Task: estimate the rev-vdW-DF2//r2SCAN+rVV10 result for the reaction Br(g) → Br(surface) on Br/TiN(100) with 8.4 Br atoms nm⁻² adsorbed on the originally clean surface (0.71 nm² surface cell) (remark: not checked against measurements).
Answer: mean differential reaction energy over the range from zero to this coverage -2.88 eV

Task: estimate the PBE0-D3(BJ) on r2SCAN+rVV10 geometries result for the reaction Si-C + HCl → Si-Cl + H-C of one molecule with one Si-C bond in amorphous organosilica (SiCOH) with a quarter of its siloxane linkages replaced by Si-CH2-Si (represented by Si32C16O48H32) (single typical site: bond length 1.84 Å, Si under attack with 3 O and 1 C neighbors, departing C with 2 H and 2 Si neighbors and angles to the bond of 105°, 106° and 132°) (remark: not checked against measurements; the glass is a bond-switching model).
Answer: initial-state energy (molecule next to the bond) referenced to the free gas and the bare glass -0.39 eV